PdNi5Ge3 [Amm2, orthorhombic] was studied in HSE06 hybrid DFT (remark: doubtful: it relaxed to a cell whose proportions differ from the given one's by over 8%), where its volume equals 12.3 Å³ per atom.